DFT results

r²SCAN run on Sr11Ag4In9 in Cmmm finished: net magnetic moment μ = 0.00 μ_B/atom
r²SCAN run on ZrZn in Pm-3m, (110) surface finished: surface energy σ = 1.86 J m⁻²
r²SCAN run on Tb4Co2C3 in P2/m finished: V/N = 17.9 Å3/atom
derived from HSE06, and from the study of doping limits (r2SCAN, against HSE06's band edges) run on LaZrSbO6 in P312 finished: width of the Fermi-level window between the doping limits = 0.58 eV